First-principles data

With HSE06, we obtain for RbBaP in P4/nmm a formation energy from the elements of -0.7 eV per atom.
Calculations on the (210) PtGa surface in P213 with r2SCAN yield a γ_surf of 1.3 J m-2.